According to HSE06+rVV10 on r2SCAN+rVV10 geometries, single Pb atom on freestanding 1T-HfSe₂ monolayer with one Se vacancy in the top Se layer (landing site when arriving from above, periodic 47-atom sheet) (remark: the spin state depends on the k-mesh) has a highest filled level relative to the vacuum (on the atom's side) of -4.89 eV and a lowest empty level relative to the vacuum (on the atom's side) of -4.63 eV.

According to r2SCAN+rVV10, a single Ti atom on a free-standing 1H-MoS₂ sheet one layer thick, with one S vacancy on its upper face, stretched 2% biaxially (landing site when arriving from above, periodic 80-atom sheet) has a highest filled level relative to the vacuum (on the atom's side) of -5.58 eV and a lowest empty level relative to the vacuum (on the atom's side) of -4.45 eV.